DFT results

crystal, symmetry, theory, result
Nb11Ta, Cmmm, hybrid DFT (HSE06), heat of formation 0.00 eV per atom
Co4MnVS8, "R3m, No. 160", PET-OMat-S (machine-learned potential), elastic stiffness constant C44 41.72 GPa; Hill-averaged Poisson ratio 0.289; polycrystalline longitudinal elastic wave velocity vl 5.742 km s⁻¹; shear sound speed (polycrystalline) 3.130 km s⁻¹; ΘD (elastic) 421.7 K